DFT results

| compound | symmetry | case | method | remark | result |
|---|---|---|---|---|---|
| corundum (Al2O3) | - | Nb_Al defect, charge 0, spin 1, about C3 symmetry, nucleus: Al with 6 O at 1.84 to 1.98 Å, 3.57 Å from the atom with the most spin, mean of 3 alike | HSE06 | the isotropic part lacks core polarization | ²⁷Al Fermi contact coupling A_iso 7.93 MHz; axial part b of the aluminum-27 hyperfine interaction (A∥ = A_iso + 2b) 0.69 MHz |
| WSi2 | I4/mmm | interstitial C, most stable site, C taken from diamond | RPBE on rescaled r2SCAN geometries | not checked against measurements | solution energy E_sol excluding zero-point energy 4.31 eV |
| (Be, Ti)-codoped w-AlN with Be on 25% and Ti on 25% of cation sites | - | zero pressure, single Al24Be12Ti12N48 SQS realization, uniform (no nucleation or domain walls) switching through the layered hexagonal structure | r2SCAN+rVV10 | not checked against measurements | polarisation switching barrier 106.2 meV per formula unit; ΔE(reversed − initial), same dopant site occupancy 7.6 meV per formula unit; ½ΔP on switching, c-axis component 120.5 μC/cm2 |
| H-terminated Si(111) (one H per surface Si atom) | - | etch step (*Si)GeI3 + H2O(g) → *SiH + GeI3(OH)(g) (H2O breaking the last Ge-Si back bond), supercell cross-section 1.15 nm² | HSE06-D3(BJ)//r2SCAN+rVV10 | r2SCAN+rVV10 missed its lab check on barriers; a lower path may exist; a structure isn't fully relaxed; its electronic state is in doubt | energy barrier from the adsorbed reactants to the transition state 2.50 eV; saddle-point energy relative to the separated-reactant asymptote 2.26 eV; transition-state energy relative to the adsorbed products 1.84 eV; maximum energy increase from any state to any later state along the reaction path, counting desorption 2.50 eV |
| Al2SbAs | P-4m2 | interstitial Fe, an ordered alloy, with the pure elements as reservoirs | rev-vdW-DF2 with HSE06 band edges | a lower state may be missing; not checked against measurements | E_form (EF at midgap) 1.91 eV; most stable charge state with the Fermi level at midgap 1 e |
| cubic BAs | F-43m, #216 | Bi_B defect, most stable configuration of each charge state | HSE06 | not checked against measurements | minimum principal component of the elastic dipole tensor for q = 0 (positive = expansive) 22.9 eV; intermediate eigenvalue of the elastic dipole tensor in charge state 0 (positive for lattice expansion) 22.9 eV; highest principal component of the elastic dipole tensor, P_max (charge state 0, positive for expansion of the host) 30.4 eV |
| O vacancy with 2 N in place of 2 O beside it near the interface of amorphous La2O3 on amorphous SiO2 | - | d_int = 0.5 Å (in a-La2O3, from interface #1) | HISS | one site in one model; shallow levels aren't counted | thermodynamically stable charge state with EF at the valence band maximum of amorphous La2O3 3 e; stable charge state with the Fermi level at the conduction band minimum of a-La2O3 -2 e |
| layered hexagonal GaN alloyed with Mg and Mo (25% and 8.33% of the cation sublattice, respectively), flat layers imposed | - | fully relaxed Ga32Mg12Mo4N48 supercell, one special quasi-random structure | r2SCAN+rVV10 | an electronic state is unsure | Bader charge of Ga (average) 1.68 e; Bader charge of Mo (average) 2.24 e; Bader charge of Mg (average) 1.71 e; Bader charge of N (average) -1.73 e |
| Mo2C | Pbcn, #60 | ζ-Fe2N type, a < c < b, (010)[100] shear, other stresses relaxed | r2SCAN | not checked against measurements; approximate; only a few wavevectors were tested | ideal strength (true stress, limited by elastic instability) 22.0 GPa; shear strain (engineering) at the first loss of stability 14.1 % |
| hydrolytic cleavage of Si-O in Si(OH)3-OH facilitated by H3PO4, in water | - | 3 extra explicit H2O, [etchant] = 1 M, associative pathway | ωB97M-V/SMD//B3LYP-D4 | this method missed its lab check | electronic energy of the entrance-channel complex relative to the separated-reactant asymptote -52.0 kJ mol⁻¹ |
| the reaction AlH3F* → AlH2F* + H* on Al-terminated D023-ZrAl3(110) | - | - | harmonic transition-state theory on r2SCAN+rVV10//rev-vdW-DF2 | the same calculation in rev-vdW-DF2 missed its lab check on barriers; the saddle is mainly another motion than the bond's breaking | log10(k1/s⁻¹), forward step, T = 200 °C 12.3; log10(k1/s⁻¹), forward step, T = 300 °C 12.4; log10(k1/s⁻¹), forward step, T = 400 °C 12.5; common logarithm of the rate constant of the back reaction in s⁻¹ per site, at 300 °C and unit coverages 9.3 |
| amorphous In-Zn mixed oxide with a molar In-to-Zn ratio of 1:2 | - | In atom (bonded to 7 O at 2.16 to 2.49 Å), quenched structure 3, no defects | r2SCAN | such values missed their lab check, which had only other elements; a learned potential made the glass | ¹¹⁵In NQCC (C_Q) 118 MHz; electric-field-gradient (EFG) asymmetry η 0.55 |
| bare RuO2(110) | - | ordered monolayer of the phosphonic acid C12H27O3P (R-PO(OH)2 → RPO3H* + H*, R = dodecyl, H* on a surface anion), 5.1 molecules per nm², 2 per cell | rev-vdW-DF2 | r2SCAN+rVV10's magnetism here may be an artefact; not every molecule is bonded to the surface; protons moved, so the layer isn't quite the equation's product; without spin, though the layer may be magnetic | tail gauche bond count 0 per cell; average number of bonds anchoring the adsorbate to the surface 1 per molecule; average adsorbate–substrate bond length d(O–Ru) 2.08 angstrom |
| intermediate 1 in the scission of the Si-N bond of SiCN (cluster model SiF3-NHSi(CH3)3) by HF in an aqueous medium | - | 3 further explicit waters, etchant at 1 mol/L, associative path; at this point: adduct | ωB97M-V/SMD//B3LYP-D4 | - | WBI of the Si–N bond to the leaving group 0.71; net atomic charge of the silicon centre from intrinsic atomic orbitals 2.00 e; IAO atomic charge on the departing N atom -1.14 e |
| monoclinic ZrO2 | P21/c | Si on Zr's site next to Ti on Zr's site, charge -1, spin 1/2, about C1 symmetry, nucleus: Zr with 7 O at 2.07 to 2.25 Å, 3.37 Å from the atom with the most spin | HSE06 | hardly checked against measurements for such a metal; the isotropic part is numerically unsure by about 3 MHz; the isotropic part lacks core polarization | isotropic hyperfine parameter a for zirconium-91 -3.36 MHz |
| α-cristobalite SiO2(101) with 4.9 single silanols per nm² | - | band of the Si-O stretch of OH bonded to Hf and Si (one mode per cell) at the reacting site before the step O-HfI3* + H → O-HfI2* + HI (earlier: HfI4 binds at O-H and loses I as HI), 1.6 nm² cell | PBEsol | not checked against measurements; less sure, as it couples to atoms that were held | infrared intensity per cell for polarization perpendicular to the surface 40 km/mol |
| CoSi2 | Fm-3m | Cr on Si's site, rich limits set by the pure elements or spontaneous vacancies, ignoring other compounds | optB86b-vdW on r2SCAN geometries | not checked against measurements | heat of solution of bulk chromium at the Co-rich limit -0.04 eV; heat of solution of bulk chromium at the Si-rich limit 0.63 eV |
| BaZrO3 perovskite (2 Na_Ba + 1 O vacancy per 8 f.u.) | - | minimum-energy arrangement among those tried, cell and ions relaxed to zero stress, Pmm2 | DD-PBE0 on r2SCAN+rVV10 geometries | not checked against measurements | calculated band gap 4.43 eV |
| organosilicate glass (SiCOH) with one methyl group to each Si (modelled as Si22C22O33H66) | - | reaction Si-CH3 + H2S → Si-SH + CH4 of one molecule with one Si-CH3 bond, at one 1.85 Å bond picked as typical, with the attacked Si bonded to 3 O and 1 C, and the leaving C to 3 H and 1 Si at angles of 110°, 111° and 112° to the bond | r2SCAN+rVV10 | barely checked against measurements; the glass is a bond-switching model; probably about 0.2 eV too low, to judge by coupled cluster on molecules | transition-state energy relative to the gas-phase molecule and pristine glass 2.22 eV; Ea (from the molecule's lowest state next to the bond) 2.65 eV |
| GaN | P63mc | recoiling N atom, wurtzite structure, bonded to 4 Ga, 192-atom cell at 0 K, kicked about 3° off the line of one of its bonds, towards that neighbour, 3° from pointing at a bonded neighbour, 71° from the c axis, on a line that passes 0.1 Å from the Ga atom 1.9 Å ahead | r2SCAN molecular dynamics | not checked against measurements | stored defect energy after relaxation (29.7 eV PKA) 8.17 eV |
| 4H-SiC | P63mc | P on Si's site next to Sc on Si's site, 4H polytype, charge +1, spin 1/2, on the quasi-cubic site of Si and the quasi-cubic site of Si, about C1 symmetry, nucleus: Si with 4 C at 1.86 to 1.90 Å, 1.88 Å from the atom with the most spin | HSE06 | the isotropic part lacks core polarization | A_iso(²⁹Si) 26.9 MHz; anisotropic ²⁹Si hyperfine constant b (A∥ = a + 2b) -0.49 MHz |
| wurtzite AlN | P6_3mc, #186 | Ge_Al–B_Al center, charge -1, atom: N with 1 B at 1.39 Å and 2 Al at 1.84 to 1.85 Å, 1.4 Å from the defect | r2SCAN ΔSCF | such values missed their lab check | N 1s core-level shift (CLS) referenced to the ideal bulk crystal -1.63 eV; initial-state N 1s binding-energy shift with respect to the pristine crystal -1.46 eV; final-state contribution to the N 1s core-level shift relative to the perfect crystal -0.17 eV |
| gaseous Sc(NMe2)2(OH) | - | name: bis(dimethylamido)(hydroxo)scandium | ωB97M-V//ωB97X-D3(BJ) | - | N 2p weight in the hole orbital created by vertical ionization 71 %; H 1s weight in the hole orbital created by vertical ionization 18 %; Sc 3d weight in the hole orbital created by vertical ionization 6 %; RMS radius of the orbital vacated by vertical ionization 1.6 angstrom |
| TiSi | Pnma, #62 | Cr_Si defect, chemical potentials bounded by the elemental phases or spontaneous vacancy formation, competing compounds not considered | r2SCAN | not checked against measurements | heat of solution of bulk chromium at the Ti-rich limit 1.12 eV; heat of solution of bulk chromium at the Si-rich limit 2.73 eV |
| h-BN | - | Al_B defect, net magnetization 1 μB (q = -1), 0 μB (q = -2) | HISS | one charge is never the lowest (negative U); this method missed its lab check | ε(-/2-) − Ev 5.76 eV; Ec − ε(-/2-) 0.50 eV |
| the gas-phase ligand exchange TaH3Cl2 + SiH4 → TaH4Cl + SiH3Cl | - | - | ωB97M-V//ωB97X-D3(BJ) | not checked against measurements; the saddle lies below the separated products | ΔH‡(298 K) relative to separated reactants on the singlet surface 80.0 kJ mol⁻¹ |
| a-In–Ga–Zn–O with cation ratio In:Ga:Zn = 2:1:2 | - | Ga atom (bonded to 4 O at 1.84 to 1.90 Å), quenched structure 5, no defects | HSE06 on r2SCAN geometries | such values missed their lab check; a learned potential made the glass | C_Q(⁷¹Ga) 24.2 MHz |
| amorphous InGaZnO4 (cooled at 270 K/ps) | - | O atom (bonded to 1 In and 2 Ga; 3.29 Å from the defect) at an O vacancy (charge +2; the missing O was bonded to 1 In, 1 Ga and 1 Zn; nearest metals Zn at 1.9 Å, In at 2.2 Å, Zn at 2.5 Å, Ga at 3.1 Å and Zn at 3.4 Å) | r2SCAN | such values missed their lab check; a learned potential made the glass; includes a lasting rearrangement of the glass; the sign means little, as η is near 1 | ¹⁷O quadrupolar coupling constant C_Q 4.49 MHz; electric-field-gradient (EFG) asymmetry η 0.91 |
| O vacancy with added H and OH near the interface of HfO2/SiO2 on Si(001) | - | in amorphous SiO2, 0.1 Å from interface 1, where the upper (001) face of Si meets SiO2 | r2SCAN | one site in one model; this method missed its lab check | relaxed O-H bond length, charge 0 0.964 angstrom; ωe of the O-H stretch, charge state 0 3773 cm⁻¹; anharmonically corrected O-H stretching frequency, q = 0 3603 cm⁻¹; harmonic O-D bond-stretching wavenumber, charge state q = 0 2747 cm⁻¹; anharmonic fundamental O–²H stretch wavenumber, charge state 0 2656 cm⁻¹ |
| clean nickel (111) surface | - | ordered monolayer of the alkyne C20H38 (R-C≡CH → RCC* + ½ H2, R = octadecyl), surface density 4.81 molecules per nm², 1 in each cell | rev-vdW-DF2 | not checked against measurements; uncertain by about 0.2 μB | ΔM_spin of the FM slab upon adsorption -1.6 μB per molecule |
| short-circuited metal-insulator-metal stack (metal: Pt(111), insulator: wurtzite Al0.67Sc0.33N(0001)) | - | 8 cation planes thick, ordered alloy with zigzag chains of the rarer cation, fcc Pt strained to fit the film, abrupt single-domain model, with Mo in place of the metal of the electrode's first plane at its top interface | TASK on r2SCAN+rVV10 geometries | not checked against measurements; an electrode reconstructed | ΦBn(P↑) − ΦBn(P↓), averaged over both interfaces 0.15 eV |
| amorphous In-Ga mixed oxide with a molar In-to-Ga ratio of 1:5 | - | Ga atom (bonded to 5 O; 2.82 Å from the defect) at interstitial H (charge -1; as a hydroxyl; nearest metals Ga at 2.2 Å, In at 2.6 Å, Ga at 2.8 Å, Ga at 2.8 Å and Ga at 3.1 Å) | r2SCAN | such values missed their lab check; a learned potential made the glass; metals trap two of the electrons, and in HSE06 such forms are almost never as stable as charge +1; includes a lasting rearrangement of the glass | C_Q(⁷¹Ga) 30.5 MHz; electric-field-gradient (EFG) asymmetry η 0.31 |